Simulation summary

Within SevenNet-0 (machine-learned potential), Cu3TaNbO8 [P1, No. 1] (remark: not the ground state) is found to have a K_0 of 76 GPa.